Calculations on ordered GaGeTe0.75S0.25 [Pm, No. 6] with HSE06+D3(BJ) yield a calculated smallest direct gap of 0.962 eV.